- PdCu6Zn (space group #187), Sn(Zn), 1 in every 6 substituted: HISS density of states within about 0.4 eV of the Fermi energy 0.223 states/eV per atom
- SrMgZnGe2 (space group #119), (100)-oriented surface, thickness t = 10.9 Å: HSE06 E_vac − E_F 3.5 eV